the reaction Ir(EtCp)(chd)* → Ir(chd)* + (EtCp)* on Ir(111) precovered with 5.6 NH per nm², 1.61 nm² cell, chd: 1,3-cyclohexadiene | harmonic transition-state theory on RPBE//rev-vdW-DF2 (remark: counts from the reactant's rearranged layer; the top may be too high, as its layer is in a higher form than the reactant's; the search may have missed a lower arrangement of the layer; the path may rise further; only an estimate, as no saddle converged; may be too fast, as any rise to the separated fragments isn't counted) | log10 of the reaction probability per collision from the gas (300 °C, if the layer doesn't block it): -27.0
Si2H6(a) → SiH3SiH2(a) + H(a) on the Mo(321) surface with a preadsorbed silicon density of 5.4 atoms/nm², lateral cell area: 1.11 nm² | harmonic transition-state theory on r2SCAN+rVV10//rev-vdW-DF2 (remark: the same calculation in rev-vdW-DF2 missed its lab check on clean surfaces' barriers) | log10 of the reaction probability per collision from the gas (300 °C): 0.0
H2O(ads) → OH(ads) + H(ads) on Ru(10-15) with 0.6 nm⁻² of preadsorbed para-cymene, 1.69 nm² cell, cymene: p-cymene | harmonic transition-state theory on RPBE//rev-vdW-DF2 (remark: the search may have missed a lower arrangement of the layer; any barrier to entering the layer is left out) | log10 of the reaction probability per collision from the gas (300 °C, if the layer doesn't block it): -7.0